Calculated properties

Q: What does DFT (r2SCAN) give for solute Li atoms in IrSi (Pnma, #62) (rich limits set by the pure elements or spontaneous vacancies, ignoring other compounds) (remark: this method missed its lab check)?
A: The equilibrium E_a for Si-vacancy-assisted diffusion from the ground-state site, Ir-rich is 2.69 eV and the equilibrium activation energy Q for diffusion via Si vacancies in the Si-rich limit, measured from its lowest-energy site is 7.04 eV.

Q: What does rev-vdW-DF2 on r2SCAN+rVV10 geometries give for the reaction Si-O + HF → Si-F + H-O of one molecule with one Si-O bond in amorphous Y2Si2O7 (at one 1.57 Å bond picked for a low transition state, with the attacked Si bonded to 4 O, and the leaving O to 1 Si and 2 Y at angles of 125° and 140° to the bond) (remark: not checked against measurements; a learned potential made the glass; other bonds change too; the search is unsure in glasses with a metal)?
A: The relative energy ΔE of the reactant complex (free gas + empty glass = 0) is -0.09 eV.

Task: estimate the RPBE on r2SCAN geometries result for Ga migration by the vacancy mechanism in RuAl (Pm-3m) (on Ru's site, paired with a vacancy of Ru) (remark: not checked against measurements).
Answer: impurity–vacancy binding energy (positive if attractive) 0.27 eV

Task: estimate the r2SCAN molecular dynamics result for one impact of a neutral 5 eV F atom on F-terminated Si(100)-(2×1) (one F per dimer atom) (incident along the normal, aimed at a point 0.1 Å from the highest Si atom, on a line that passes 0.59 Å from F 1.5 Å above the top and 0.10 Å from Si at the top, slab at 0 K) (remark: not checked against measurements; one trajectory, not a mean).
Answer: relaxed retained-F depth below the host's top atom, negative above it -1.3 Å, count of broken slab bonds among the remaining atoms after relaxation 1 and newly formed bond count in the slab among the atoms that remain, after relaxation 0.00

Q: What does ωB97M-V//ωB97X-D3(BJ) give for the electron-induced gas-phase heterolytic cleavage of PH2(NiPr2) to PH2⁻ and NiPr2⁺ with rearrangement of the cation (remark: not checked against measurements)?
A: The thermochemical reaction threshold ΔE(0 K) is 6.13 eV.

Task: estimate the rev-vdW-DF2 result for the band of the O-H stretch of weakly hydrogen-bonded OH bonded to three La (the lower in wavenumber of 2 such; one mode per cell) on hexagonal La2O3(0001) hydroxylated to 10.0 OH groups per nm² (1.2 nm² cell) (remark: one of several forms of this termination).
Answer: mean length of the bonds involved in the stretch 0.977 Å

Task: estimate the harmonic transition-state theory on RPBE//rev-vdW-DF2 result for the CH3CH(CH3)OH* → CH3CH(CH2)OH* + H* step on iridium(111) carrying 2.5 preadsorbed N,N'-dimethylacetamidinate (Me-amd) ligands per nm² (1.61 nm² cell, Me-amd: N,N'-dimethylacetamidinate) (remark: may be too fast, as any rise to the separated fragments isn't counted; the reactant is unbound in this method, so this means little).
Answer: 200 °C forward rate constant, log10(k/s⁻¹) -0.7, 300 °C forward rate constant, log10(k/s⁻¹) 1.5 and 400 °C forward rate constant, log10(k/s⁻¹) 3.1

Q: What does RPBE//rev-vdW-DF2 give for atomic H adsorbed on Ni/Si-terminated NiSi(111) precovered with 1.3 iPr-amd per nm² (1.54 nm² cell, iPr-amd: N,N'-diisopropylacetamidinate) (remark: the same calculation in rev-vdW-DF2 missed its lab check on clean surfaces; the clean surface's cell may differ in width)?
A: The adsorption energy penalty vs. the clean surface (positive = weaker binding) is 0.05 eV.

Task: estimate the DFT (r2SCAN) result for Ga interstitial in a-Ta4N (relaxed from the largest voids, mean over sites) (remark: this method missed its lab check; a learned potential made the glass; single hops understate the barrier to diffusion).
Answer: migration barrier of the lowest-energy single hop, relative to its starting site 2.16 eV and E_sol(TS) of the lowest-barrier hop, ref. bulk Ga 1.45 eV

Task: estimate the one-shot HSE06 on r2SCAN+rVV10 orbitals and geometries result for an antipolar Pbca HfO2 (100) slab in vacuum (6 cation layers) (indexed on a 10.0 × 5.2 × 5.0 Å cell, with 2 NH3 taken up on each face per 26 Å² cell) (remark: not checked against measurements; the bare film is only metastable).
Answer: [E(slab + n NH3) − E(bare slab) − n E(NH3)]/n -1.075 eV

Task: estimate the DFT (r2SCAN) result for O on C's site next to a vacancy of Si in 3C-SiC (F-43m) (in its lowest form at each charge) (remark: the spin is unsure; not checked against measurements).
Answer: relaxation volume ΔV_rel of the 0 charge state -1.1 Å^3, strain derivative of the formation energy in charge state 0 under tensile biaxial strain in the (001) plane 21 meV/%, lowest slope of formation energy vs. tensile strain among defect orientations, uniaxial stress along [110], charge 0 -20 meV/% and dE_f/dε for uniaxial stress ∥ [110] (ε > 0 in tension, q = 0, max. over orientations) 42 meV/%

Task: estimate the DFT (r2SCAN) result for H_i defect in amorphous In-Sn-Zn oxide, cation ratio In:Sn:Zn = 4:1:1 (150-atom sample no. 3) (remark: a learned potential made the glass; not checked against measurements; the RPA puts such levels lower in energy).
Answer: (+1/-1) CTL below the CBM (minimum-energy site for each charge, hydridic H only at -1) -1.51 eV